compound, space group, system, functional, remark, result
surface step CH3CHO* + O* → CH2CHO* + OH* on the (110) face of molybdenum, -, -, harmonic transition-state theory on optB88-vdW//rev-vdW-DF2, the same calculation in rev-vdW-DF2 missed its lab check on barriers, "log10(kf/s⁻¹) at 200 °C, per site at unit coverages -1.9; log10(kf/s⁻¹) at 300 °C, per site at unit coverages 0.6; log10(kf/s⁻¹) at 400 °C, per site at unit coverages 2.3; base-10 logarithm of the per-site reverse rate constant in s⁻¹ at 300 °C and unit coverages 6.6"
SiO2(101) surface (α-cristobalite) bearing 4.9 OH/nm² as single silanols, -, "reaction O-H* + Hf(NEt2)4 → O-Hf(NEt2)3* + HNEt2 (first ligand exchange), 1.63 nm² slab cell", rev-vdW-DF2//r²SCAN+rVV10, not checked against measurements; includes a rearrangement after desorption; other bonds change too, E_des (product) -0.52 eV
C on S's site in free-standing monolayer 1T-HfS2, -, -, rev-vdW-DF2, such values missed their lab check, ε(+1/+2) − Ev -0.14 eV; Ec − ε(+1/+2) 1.36 eV; ε(+2/+1) − E_vac -6.66 eV
zinc-blende GeSi, F-43m, "In on Ge's site, ordered model, charge -1, no free-carrier scattering, 1e20 defects/cm³, 300 K, relaxation-time approximation", HSE06 (partly with r²SCAN force constants) + T-matrix and Boltzmann transport, "the same calculation in r2SCAN missed its lab check on dopants that give free carriers; the real, disordered material conducts heat much less well", frequency at which the cumulative κL reaches 50% of its total 1.6 THz; phonon mean free path Λ corresponding to a normalized cumulative thermal conductivity of 50% 880 nm